First-principles data

PBEsol on r2SCAN+rVV10 geometries predicts that a substrate-free HfO2 film 6 cation layers thick, cut parallel to the (101) plane of the tetragonal P42/nmc crystal (Sc in the cation layer nearest the surface, 2 Sc-for-Hf substitution and 1 missing O per 45 Å² cell, nothing adsorbed, axes of the 3.6 × 3.6 × 5.2 Å cell) (remark: the same calculation in r2SCAN+rVV10 missed its lab check; includes the doped film's leaving its phase; includes the doped film's leaving its phase with the dopants in the middle) has a segregation energy from the film's middle (negative if favorable) of -0.345 eV per Sc.
LAK on r2SCAN geometries gives a Zn atom (bonded to 4 O; 3.11 Å from the defect) at an O vacancy holding one H (charge +1; as H on metal; the missing O was bonded to 1 In, 1 Ga and 2 Zn; nearest metals Zn at 2.1 Å, Ga at 2.1 Å, In at 2.1 Å, Zn at 2.3 Å and Zn at 3.3 Å) in amorphous form of InGaZnO4 (remark: such values missed their lab check; a learned potential made the glass) a ⁶⁷Zn C_Q of -14.4 MHz.